| Formula | Symmetry | Case | Method | Result |
|---|---|---|---|---|
| TiMnRuSb | F-43m | 99Ru Mössbauer spectrum | DFT-r2SCAN | Ru Mössbauer shift δ (w.r.t. Ru metal) -0.45 mm/s; quadrupole coupling eQV_zz at the Ru site 0.00 mm/s |
| La4PTeS2 | P2/m, no. 10 | - | r2SCAN+rVV10 | reflectance at 450 nm 22 %; reflectance at 550 nm 15 %; reflectance at 633 nm 10 %; reflectance at 650 nm 13 % |